Computed values

DFT-LDA gives wurtzite-structure Zn0.67Mg0.33O with 2.08% cation-site occupancy by tin and 2.08% charge-compensating metal-site vacancies (stress-free, Zn30Mg16SnO48 SQS supercell, one configuration) (remark: not checked against measurements) a cell parameter a of 3.230 Å and a lattice parameter c of 5.051 Å.
r2SCAN+rVV10 gives polar orthorhombic (Pca21) Hf0.5Zr0.5O2 with Er on 6.25% of the cation sites and compensating vacancies on 1.56% of the O sites ((001) film at 0% biaxial strain, one quasi-random Hf15Zr15Er2O63 cell) (remark: not checked against measurements) a cell parameter a of 5.261 Å, a b of 5.054 Å and a lattice parameter c of 5.090 Å.